Simulation summary

r²SCAN predicts that TiNbFe<sub>2</sub>CoSi (Cmc2<sub>1</sub>, No. 36) has a max. atomic moment of 2.31 μB, a J<sub>s</sub> of 0.00 T, an absolute spin polarisation at the Fermi level of 0.00 % and an energy advantage of parallel spin alignment over the best alternative arrangement of -33 meV per magnetic atom.

r2SCAN+U predicts that Co<sub>15</sub>Cr(TeO<sub>3</sub>)<sub>8</sub>F<sub>16</sub> (P1, No. 1) has a max. atomic moment of 3.16 μB, a J<sub>s</sub> of 0.01 T and an energy advantage of parallel spin alignment over the best alternative arrangement of -10 meV per magnetic atom.